Computed values

crystal	space group	functional	result
Ge3 Y5	P63/mcm	GGA-PBE	cell volume per atom 25 Å^3/atom
CaCl2-type CaBr2	-	HSE	calculated band gap 5.9 eV